compound	space group	case	theory	remark	result
WMo3S8	-	two-dimensional structure	PBEsol	-	electron affinity 4.12 eV
InTe	-	two-dimensional structure	PET-OMat-S (machine-learned potential)	without LO-TO splitting	top zone-centre optical mode 193 cm^-1
TiSi	Cmmm	ε_biax = -1.6% in the (010) plane	PBE	-	density of states within about 0.2 eV of the Fermi energy 0.597 states/eV per atom; strain energy 4.896 meV/atom; mean in-plane stress σ∥ (positive = tensile) -3.428 GPa
ScGaAl2N4	P-42m	-	PW91	-	computed min. direct gap 3.412 eV